DFT results

## Ga3SeS2, Cd substituting for Ga (site 4 of 6) in a sheet, 1 in 18
DFT-PBEsol results
ionization energy: 5.75 eV

## bismuth telluride (R3m), 2D sheet, 2 layers thick
HISS results
ionization energy: 5.59 eV
measured: Bi2Te3 (R-3m): ionisation energy 5.3 eV (photoemission threshold)

## double perovskite RuNiLa₂O₆(010) surface, thickness t = 5.6 Å
HISS results
remark: doubtful: the run may have ended in a false, metastable or unconverged electronic or spin state
ionization energy: 6.24 eV

## Li₂KSb(100) surface (Pmmn), thickness t = 14.2 Å
DFT-PBEsol results
ionization energy: 3.83 eV

## MnCr2O8 (P-3), sheet, 2 layers
r2SCAN+rVV10 results
ionization energy: 8.97 eV

## strontium pyrovanadate, slab cut parallel to the (110) plane, thickness ≈ 12 Å, indices referred to the ordered cell
DFT-HSE06 results
ionization energy: 7.22 eV

## double perovskite TiNiLa₂O₆(010) surface, thickness t = 8.3 Å
WC results
ionization energy: 4.83 eV

## KCs₂I₃(112̄0) surface (P3̄m1), thickness t = 10.5 Å
DFT (LDA) results
ionization energy: 5.11 eV

## MgSrSe₂(101̄0) surface (R3̄m), thickness t = 9.5 Å
HISS results
remark: doubtful: the cells may differ in a second way, such as a distortion that only some of them made, so their differences needn't come from the stated change
ionization energy: 5.14 eV

## TaZrAlO₆(100) surface (P4₂nm), thickness t = 7.0 Å
MS0 results
ionization energy: 7.75 eV

## PdLiRbF₆(112̄0) surface (P312), thickness t = 10.5 Å
BEEF-vdW results
ionization energy: 7.47 eV

## ordered Mg₀.₅Zn₀.₅SiO₃(001) surface (C2/c), thickness t = 5.0 Å
DFT-PBEsol results
ionization energy: 5.99 eV